DFT results

ErRh3B2 (space group P6/mmm) by DFT-r2SCAN → color coordinate L* 79, a* 0.00, CIELAB yellow-blue coordinate b* 7, CIE 1976 a,b chroma 7
Y3Zr4 (space group P6_3/m) by DFT-r2SCAN → color coordinate L* 80, a* 2, CIELAB yellow-blue coordinate b* -1, CIE 1976 a,b chroma 2
Mg2Ag7 (space group Cmcm) by DFT-r2SCAN → color coordinate L* 96, a* -2, CIELAB yellow-blue coordinate b* 5, CIE 1976 a,b chroma 6
ScPt7Ge2 (space group I4/mmm) by DFT-r2SCAN → color coordinate L* 81, a* 0.00, CIELAB yellow-blue coordinate b* -2, CIE 1976 a,b chroma 2
MoCo3Ga2 (space group P4/mmm) by DFT-r2SCAN → color coordinate L* 77, a* -2, CIELAB yellow-blue coordinate b* 0.00, CIE 1976 a,b chroma 2
LaYAuSi3 (space group Fmmm) by DFT-r2SCAN → color coordinate L* 75, a* 3, CIELAB yellow-blue coordinate b* 4, CIE 1976 a,b chroma 5
Ba2Au3In4Ge (space group P-4m2) by DFT-r2SCAN → color coordinate L* 81, a* 2, CIELAB yellow-blue coordinate b* 5, CIE 1976 a,b chroma 5
BaCu2 (space group I41/amd) by DFT-r2SCAN → color coordinate L* 80, a* 2, CIELAB yellow-blue coordinate b* 12, CIE 1976 a,b chroma 12
Sr2Ag4Ga3Al (space group P-4m2) by DFT-r2SCAN → color coordinate L* 89, a* -2, CIELAB yellow-blue coordinate b* 7, CIE 1976 a,b chroma 7
Pd4Au3Zn2 (space group C2/m) by DFT-r2SCAN → color coordinate L* 80, a* 1, CIELAB yellow-blue coordinate b* 5, CIE 1976 a,b chroma 5
Sr2Cu2Zn3 (space group C2/m) by DFT-r2SCAN → color coordinate L* 80, a* 4, CIELAB yellow-blue coordinate b* 4, CIE 1976 a,b chroma 6
MgPt7Si2 (space group I4/mmm) by DFT-r2SCAN → color coordinate L* 82, a* -3, CIELAB yellow-blue coordinate b* 3, CIE 1976 a,b chroma 4
Ta4Ir2N (space group Fd-3m) by DFT-r2SCAN → color coordinate L* 78, a* 2, CIELAB yellow-blue coordinate b* 7, CIE 1976 a,b chroma 7
CeRh3 (space group Pm-3m) by DFT-r2SCAN → color coordinate L* 79, a* 15, CIELAB yellow-blue coordinate b* 5, CIE 1976 a,b chroma 15
TiPd5Au2 (space group I4/mmm) by DFT-r2SCAN → color coordinate L* 86, a* 1, CIELAB yellow-blue coordinate b* 2, CIE 1976 a,b chroma 3
RuAuZn2 (space group P4/mmm) by DFT-r2SCAN → color coordinate L* 79, a* 3, CIELAB yellow-blue coordinate b* 2, CIE 1976 a,b chroma 4